First-principles data

Task: estimate the optB86b-vdW result for MnVSe3 (#11).
Answer: calculated energy gap 0.0 eV

Q: What does r²SCAN-L give for In6N2P3Sb (#6)?
A: The calculated energy gap is 0.0 eV.

Task: estimate the r²SCAN result for Sr3Sn2O7 (#63).
Answer: calculated energy gap 3.1 eV

Task: estimate the r²SCAN result for Sr2IrO4 (#123) ((100) in-plane biaxial strain of -3%).
Answer: calculated energy gap 0.6 eV
Measurements on unstrained Sr2IrO4 (I41/acd) find an optical gap of 0.3 eV (298 K, approximate value, optical conductivity).

Task: estimate the HSE result for InSb-I.
Answer: calculated energy gap 0.3 eV
In the lab, it shows a band gap of 0.17 eV (ZnS type, 298 K).

Q: What does r²SCAN+D4 give for CO2-III (Cmce) (at 2 GPa)?
A: The calculated energy gap is 7.3 eV.

Task: estimate the MS2 result for Tl2Se (#164).
Answer: calculated energy gap 0.0 eV

Q: What does LAK give for Lu2IrCo (#123) (pressure: 2.5 GPa)?
A: The calculated energy gap is 0.0 eV.